{"formula": "a-Al2O3 (7.2 OH/nm²)", "case": "MoCl5 adsorbed on a full inhibitor layer of 2,2,6,6-tetramethyl-3,5-heptanedione (enol) (bound by Hthd + OH* → C11H19O2* + H2O; 1.8 per nm²), less one molecule per cell,, 1.11 nm² cell", "xc": "r²SCAN+rVV10", "remark": "not checked against measurements; energies may be too low, as the slab itself rearranged; one patch of a glass that a learned potential made; the slab has a lower form", "molecular adsorption energy (negative if bound) [eV]": -2.13}
{"formula": "pristine Cu(111)", "case": "TiI4 adsorbed, 0.88 nm² cell", "xc": "optB88-vdW//r²SCAN+rVV10", "remark": "not checked against measurements", "molecular adsorption energy (negative if bound) [eV]": -2.21}
{"formula": "amorphous Si3N4 with 4.3 NH2 and 4.3 NH per nm², carrying the product of N-H* + Ru(cymene)(chd) → N-Ru(cymene)(chd·H)*", "case": "H2 adsorbed, 1.16 nm² cell", "xc": "ωB97M-V//r²SCAN+rVV10", "remark": "not checked against measurements; one patch of a glass that a learned potential made; the reference surface relaxed to a lower form; the slab has a lower form", "molecular adsorption energy (negative if bound) [eV]": -0.14}
{"formula": "wurtzite CoO(0001) with 5.7 bridging OH per nm² (a model of cobalt's native oxide)", "case": "bis(acetylacetonato)dicarbonylruthenium adsorbed, 1.40 nm² cell", "xc": "rev-vdW-DF2//r²SCAN+rVV10", "remark": "not checked against measurements; a lower, reacted state exists; this method nearly closes the oxide's gap", "molecular adsorption energy (negative if bound) [eV]": -0.77}
{"formula": "bare TiN(100)", "case": "trihydrido(trimethylamine)aluminium adsorbed on a full inhibitor layer of butanethiol (bound by BuSH → C4H9S* + ½ H2; 5.6 per nm²), 1.78 nm² cell", "xc": "r²SCAN+rVV10", "remark": "not checked against measurements; the reference layer relaxed to a lower form", "molecular adsorption energy (negative if bound) [eV]": -0.28}
{"formula": "pristine W(110)", "case": "tetrakis(dimethylamido)zirconium adsorbed on a full inhibitor layer of butanethiol (bound by BuSH → C4H9S* + ½ H2; 6.1 per nm²), 1.48 nm² cell", "xc": "r²SCAN+rVV10", "remark": "not checked against measurements", "molecular adsorption energy (negative if bound) [eV]": -0.48}
{"formula": "Cu2O(100) with 5.6 bridging OH per nm² (a model of copper's native oxide), carrying the product of O-H* + Mo(MeCp)(CO)2(NO) → O-Mo(CO)2(NO)* + MeCpH", "case": "H2 adsorbed, 1.43 nm² cell", "xc": "rev-vdW-DF2//r²SCAN+rVV10", "remark": "not checked against measurements", "molecular adsorption energy (negative if bound) [eV]": -0.08}
{"formula": "bare NiAl(110)", "case": "HfCl4 adsorbed on a full inhibitor layer of butanethiol (bound by BuSH → C4H9S* + ½ H2; 6.5 per nm²), 0.92 nm² cell", "xc": "rev-vdW-DF2//r²SCAN+rVV10", "remark": "not checked against measurements", "molecular adsorption energy (negative if bound) [eV]": -0.30}
{"formula": "pristine Ru(0001)", "case": "HfCl4 adsorbed on a full inhibitor layer of 1-hexene (bound by BuCHCH2 → C6H11* + ½ H2; 4.4 per nm²), 1.57 nm² cell", "xc": "optB88-vdW//r²SCAN+rVV10", "remark": "not checked against measurements", "molecular adsorption energy (negative if bound) [eV]": -0.68}
{"formula": "pristine Mo(110)", "case": "bis(cyclopentadienyl)dihydridomolybdenum adsorbed on a full inhibitor layer of acetic acid (bound by AcOH → C2H3O* + O* + ½ H2; 3.9 per nm²), 1.54 nm² cell", "xc": "r²SCAN+rVV10", "remark": "not checked against measurements", "molecular adsorption energy (negative if bound) [eV]": -0.84}
{"formula": "a-SiO2 (4.1 OH/nm²)", "case": "MoCl5 adsorbed on a full inhibitor layer of phenol (bound by phenol + OH* → C6H5O* + H2O; 4.1 per nm²), less one molecule per cell,, 1.45 nm² cell", "xc": "r²SCAN+rVV10", "remark": "not checked against measurements; one patch of a glass that a learned potential made; the slab has a lower form", "molecular adsorption energy (negative if bound) [eV]": -0.73}
{"formula": "a-HfO2 (6.7 OH/nm²)", "case": "trichloro(cyclopentadienyl)hafnium adsorbed on a full inhibitor layer of acetylacetone (enol) (bound by Hacac + OH* → C5H7O2* + H2O; 3.3 per nm²), less one molecule per cell,, 1.19 nm² cell", "xc": "HSE06-D3(BJ)//r²SCAN+rVV10", "remark": "not checked against measurements; one patch of a glass that a learned potential made", "molecular adsorption energy (negative if bound) [eV]": -0.65}